Within PBEsol ΔSCF on r²SCAN+rVV10 geometries, an O atom (in ClOS; bonded to S, and to Zr of the surface) of reacted SOCl2 (split into ClOS (on O and Zr) and Cl (on Zr)) on bare, unpassivated (-111) surface of the monoclinic polymorph of ZrO2 (adsorption density 0.75 nm⁻²) (remark: its lab check passed, but had no case like this; other products may be lower) is found to have an EB(O 1s) (adsorbate-free surface E_vac = 0, calibrated to one experimental line) of 537.58 eV and an O 1s CLS relative to the substrate component of 2.24 eV. An O atom (in C5HF6O2; bonded to C; accepting 2 H bonds from O) of reacted hexafluoroacetylacetone (enol) (split into C5HF6O2 (on Hf) and H (on O)) on hydroxylated m-HfO2(-111) termination (per nm²: 2.3 terminal OH, 2.3 μ-OH, 2.3 H2O) (adsorption density 0.76 nm⁻²) was studied in r²SCAN ΔSCF on r²SCAN+rVV10 geometries (remark: its lab check passed, but had no case like this; other products may be lower), where its EB(O 1s) (adsorbate-free surface E_vac = 0, calibrated to one experimental line) equals 536.83 eV, its O 1s CLS relative to the substrate component equals 2.10 eV, its initial-state contribution to the O 1s core-level shift relative to the substrate peak equals 1.40 eV and its final-state contribution to the O 1s core-level shift relative to the substrate peak equals 0.70 eV.